DFT results

gaseous AlH(tBu)⁺, cation of: (tert-butyl)hydridoaluminium / ωB97M-V//ωB97X-D3(BJ) / GS spin multiplicity 1
gaseous Nb(NMe2)4⁻, anion of: tetrakis(dimethylamido)niobium / ωB97M-V//ωB97X-D3(BJ) (remark: a ground state's spin is unsure; the ion is at best metastable) / GS spin multiplicity 1
gaseous BHBr⁻, anion of: bromohydridoboron / ωB97M-V//ωB97X-D3(BJ) / GS spin multiplicity 1
gaseous NHEt⁺, rearranged, cation of: ethylaminyl radical / ωB97M-V//ωB97X-D3(BJ) / GS spin multiplicity 1